Computed values

With r2SCAN+D3(BJ)-ATM, we obtain for a neutral vacancy on the oxygen sublattice (V<sub>O</sub>) (next to 6 Mg) in trigonal ZnMg<sub>2</sub>O<sub>3</sub> (space group P-3m1, no. 164) (relative to the pure elements, supercell of 24 atoms) a defect formation energy of 7.44 eV.
Calculations on orthorhombic MoNbS<sub>4</sub> (space group Pmmn, no. 59) with LDA (remark: doubtful) yield a density of states within about 0.4 eV of the Fermi level of 0.449 states/eV per atom.
With PBEsol+D3, we obtain for Li2CuAgS2 (space group P-4m2) a highest zone-centre vibration of the computed cell of 455.7 cm⁻¹ and an energy of mixing from LiCuS and LiAgS in the P42/mmc structure of -5.187 meV/atom.
With PET-MAD-S 1.6 (machine-learned potential), we obtain for monoclinic Ga<sub>2</sub>In<sub>4</sub>As<sub>3</sub>Sb<sub>3</sub> (space group C2, no. 5) an energy of formation of -0.29 eV/atom.
Calculations on a (111) slab of cubic diamond (carbon) (hydrogen-terminated film, 18.6 Å thick) with HSE06@PBE yield an electron affinity of 0.71 eV.
With PBE, we obtain for a (001) slab of MnP-type palladium monosilicide (space group Pnma, no. 62) (film thickness 6.1 Å) a density of states within about 0.2 eV of the Fermi level of 0.447 states/eV per atom.
With PBE, we obtain for a (001) slab of reidite (zirconium orthosilicate) (film thickness 8.0 Å) an ionization energy of 7.38 eV.
With PBE, we obtain for a (11-20) slab of α-bismuth (film thickness 6.9 Å) an ionization energy of 4.45 eV.